Within r2SCAN meta-GGA, ZB Al0.75Sc0.25N containing 8.33% magnesium and 8.33% zirconium (cation basis) (no applied stress, one SQS realization with cell contents Al28Sc12Zr4Mg4N48) (remark: not checked against measurements) is found to have an a-axis length of 4.576 angstrom.
Within r2SCAN+rVV10, zinc blende AlN with Sb on 4.17% of the cation sites (stress-free, one quasi-random Al46Sb2N48 cell) (remark: not checked against measurements) is found to have an a-axis length of 4.394 angstrom.
Within DFT (PBEsol), layered hexagonal (held flat) AlN with Zn on 16.7% of the cation sites and Ti on 16.7% of the cation sites (clamped to the wurtzite phase's (0001) plane at -1% biaxial strain, one quasi-random Al32Zn8Ti8N48 cell) (remark: not checked against measurements) is found to have an a-axis length of 3.136 angstrom and a lattice constant c of 4.563 angstrom.
Within r2SCAN meta-GGA, AlN with dual cation substitution by B (16.7%) and Lu (16.7%) in the layered-hexagonal (h-BN-type) phase, layers held planar (no applied stress, one SQS realization with cell contents Al32B8Lu8N48) (remark: not checked against measurements) is found to have an a-axis length of 3.266 angstrom and a lattice constant c of 4.675 angstrom.
Within DFT (PBEsol), In-doped layered hexagonal GaN (16.7% of cation sites, layers held flat) (epitaxially strained to the (0001) plane of the wurtzite phase at +1% biaxial strain, single Ga40In8N48 SQS) (remark: not checked against measurements) is found to have an a-axis length of 3.273 angstrom and a lattice constant c of 5.083 angstrom.
yttrium-doped rocksalt ZnO, dopant site fraction 8.33%, compensating cation-vacancy site fraction 4.17% (no applied stress, one SQS realization with cell contents Zn42Y4O48) was studied in r2SCAN+rVV10 (remark: not checked against measurements), where its a-axis length equals 4.309 angstrom.
Within r2SCAN+rVV10, wurtzite GaN with Li on 4.17% of the cation sites and Ta on 4.17% of the cation sites (stress-free, one quasi-random Ga44Li2Ta2N48 cell) (remark: not checked against measurements) is found to have an a-axis length of 3.193 angstrom and a lattice constant c of 5.178 angstrom.
polar orthorhombic (Pca21) Hf0.5Zr0.5O2 with Tb on 18.8% of the cation sites and compensating vacancies on 4.69% of the O sites (no applied stress, one SQS realization with cell contents Hf13Zr13Tb6O61) was studied in DFT (PBEsol) (remark: not checked against measurements; the polar phase is strongly distorted; a more distorted form of the stress-free polar phase is lower), where its a-axis length equals 5.237 angstrom, its unit-cell parameter b equals 5.127 angstrom and its lattice constant c equals 5.136 angstrom.
layered hexagonal (held flat) ZnO with Cd on 25% of the cation sites (clamped to the wurtzite phase's (0001) plane at +1% biaxial strain, one quasi-random Zn36Cd12O48 cell) was studied in DFT (PBEsol) (remark: not checked against measurements), where its a-axis length equals 3.354 angstrom and its lattice constant c equals 4.934 angstrom.
Be-alloyed rock-salt MgO containing 8 Be in place of Mg per 16 formula units (stress-free I41/a structure, most stable ordering found, pseudocubic frame with a ≤ b ≤ c) was studied in DFT (PBEsol) (remark: not checked against measurements; the rock-salt cell is probably only metastable; the rock-salt cell is far from its ideal form), where its unit-cell dimension a equals 3.987 angstrom, its b lattice parameter equals 4.293 angstrom, its lattice parameter c equals 4.293 angstrom and its volume per formula unit equals 18.37 Å³.
Within DFT (PBEsol), zinc blende Zn0.67Mg0.33O with uncompensated vacancies on 4.17% of the O sites (no applied stress, one SQS realization with cell contents Zn32Mg16O46) (remark: not checked against measurements) is found to have an a-axis length of 4.525 angstrom.
Within r2SCAN meta-GGA, w-ZnO:Cd with Cd at 8.33% of cation sites ((0001) film, equibiaxial strain +2%, one SQS realization, cell contents Zn44Cd4O48) (remark: not checked against measurements) is found to have an a-axis length of 3.332 angstrom and a lattice constant c of 5.131 angstrom.